Calculated properties

Silicon on the gallium site (SiGa) (site 5 of 5) in ScGa$_5$Al$_2$N$_8$ in Cm, No. 8 (1 out of 10) was studied in r²SCAN, where its ΔE$_{sub}$ equals 0.84 eV.